Formula	Case	Functional	Remark	Harmonic wavenumber [cm-1]
α-quartz SiO2(0001) with 9.7 geminal silanols per nm²	band of the O-H stretch of hydrogen-bonded OH bonded to Si (the higher in wavenumber of 2 such; one mode per cell) at the reacting site before the step O-H* + SiMe3(NMe2) → O-SiMe3* + HNMe2, 1.4 nm² cell	rev-vdW-DF2	such values missed their lab check in r2SCAN+rVV10	3411